Calculated properties

crystal  space group  system  method  remark  result
Ba3Mg3Sb2AsH3  #146  -  DFT-PBEsol  -  ⟨ε_∞⟩ 9.218; n_avg (long-wavelength limit, mean over directions) 3.036; optical birefringence (extraordinary minus ordinary) -0.145
AlBAsSb  #25  -  MGGAC  doubtful: the gap is so narrow that the bands may be crossed or inverted  calculated minimum vertical band gap 0.277 eV
In5N2AsSb2  R3m  -  PET-OMat-S (machine-learned potential)  -  minimum optical phonon frequency ω_min at the Γ point (imaginary modes negative) 18.96 cm-1
GaAl2P3  #71  in the unit cell of GaAl2As3  M11-L  -  electronic density of states near the Fermi level (within about 0.2 eV) 0.563 states/eV per atom
BiTeF  #186  -1% biaxial strain parallel to (0001)  PET-MAD-S 1.6 (machine-learned potential)  -  average volume per atom 27.8 Å³ per atom
La3GdY4Bi4  C2/m  -  DFT-PBEsol  -  bulk modulus K 58 GPa
BeZn2O3  #36  -  hybrid DFT (HSE06)  -  calculated band gap E_g 3.95 eV
CaBeSi  F-43m  -  TASK  -  reciprocal of the direction-averaged inverse hole effective mass 0.480 m_0